Interstitial Ta (Ta_i) in wurtzite GaN (P63mc) (charge state +3) was studied in DFT-r2SCAN, where its shortest Ta–N distance around Ta (×2) equals 1.97 Å, its harmonic tantalum–nitrogen stretch constant for the 2 closest nitrogen atoms equals 15.3 eV/Å², its separation between tantalum and its 3rd closest neighbouring nitrogen atom equals 2.02 Å, its Ta–N bond-stretching force constant k (3rd closest N atom) equals 13.8 eV/Å², its interatomic distance r(Ta–N) to the 4th closest N atom equals 2.32 Å and its bond-stretching force constant k between Ta and its 4th closest N atom equals 1.2 eV/Å².